Simulation summary

* GdWO4Cl in C2/m, Br replacing Cl (BrCl), sublattice concentration 1/4: r2SCAN meta-GGA cell spin magnetic moment 28 μB, largest local spin magnetic moment μ_spin 6.754 μB
* CdSn3Se4 in R-3m, neutral antisite Se on the Sn sublattice (SeSn) (site 2 of 2), 32-atom cell, μi = μi(pure element): HSE06 hybrid DFT (remark: doubtful: it includes the strain energy of another functional's geometry) formation energy E_f 1.56 eV
* Mg3SSe2 in Immm, (100) surface, film 3.8 angstroms in thickness: DFT (PBEsol) ionization potential (IP) 5.48 eV
* ZrPtPd4 in F-43m: r2SCAN meta-GGA formation energy -0.45 eV atom⁻¹
* Sc4TlIn3Se8 in R-3m: HSE06 hybrid DFT calculated energy band gap 0.63 eV
* WIr2Ga, film, in (110) orientation,, approx. thickness 10 Å, Al instead of the outermost Ga: r2SCAN meta-GGA E_vac − EF 4.83 eV
* Ti3Al3Si2C4 in P-3m1, neutral antisite Al on the Ti sublattice (AlTi) (6-fold site), 48-atom cell, μi = μi(pure element): r2SCAN meta-GGA (remark: doubtful: the cells may differ in a second way, such as a distortion that only some of them made, so their differences needn't come from the stated change) formation energy E_f 2.23 eV
* La5In2As in I4/mcm, neutral La monovacancy (VLa) (14-fold site), 32-atom cell, μi = μi(pure element): HSE06 hybrid DFT (remark: doubtful: it includes the strain energy of another functional's geometry) formation energy E_f 1.42 eV
* Si3C2Ge in Pmn21, (100) surface, film 9.3 angstroms in thickness: HSE06 hybrid DFT (remark: doubtful: this k-mesh is coarse for a metal) ionization potential (IP) 5.27 eV
* La2Mn2O3Se2 in I4/mmm, (100) surface, film 6.0 angstroms in thickness: DFT (PBEsol) (remark: not the ground state) E_vac − EF 3.04 eV
* Mg2AgGaTe4 in I-42m, Al replacing Ga (AlGa), sublattice concentration 1/4: DFT (PBEsol) energy of substitution -0.35 eV
* RuIr3 in Pm-3m, neutral interstitial B (B_{i}), cell size N_atoms = 32: HISS average DOS within approximately ±0.4 eV of the Fermi level 0.612 states/eV per atom